First-principles data

With DFT-PBEsol, we obtain for Na3SbTe4 (Pm-3m, no. 221) a min. optical phonon freq. at Γ (imag. as negative) of -49.03 cm-1. Calculations on Zn3S2Te (I-4m2, no. 119) (-3% biaxial strain in the (001) plane) with HSEsol yield a theoretical Eg of 1.7 eV. Calculations on wurtzite MgO (P63mc) with PET-MAD-S 1.6 (machine-learned potential) yield a GH of 44.08 GPa, a polycrystalline Young's modulus (Hill) of 117.2 GPa and a relative energy (rocksalt phase = 0) of 113.6 meV per atom. As measured, MgO (Fm-3m) has a Young's modulus of 305 GPa (ceramic). As measured, MgO (periclase, Fm-3m) has a shear modulus of 131 GPa (298 K, isotropic aggregate (VRH)). Calculations on Cd2HgTe3 (P3m1) with Stillinger-Weber (force field) yield a mean atomic volume of 34 A^3/atom. Calculations on YOCl (P4/nmm, no. 129) (on the lattice of CeOCl) with revTPSS yield a theoretical minimum direct energy gap of 4.981 eV. With DFT-PBEsol, we obtain for Ge3SiO8 (C2/m, no. 12) (+2.25% uniaxial strain along [100]) an electron effective mass m* of 0.29 mₑ. With DFT-PBEsol, we obtain for Al4GeO8 (C2/m, no. 12) a theoretical Eg of 3.9 eV. With DFT (LDA), we obtain for GeZrCSn (P3m1) an electronic DOS in a window of about ±0.2 eV centered on the Fermi energy of 0.616 states/eV per atom.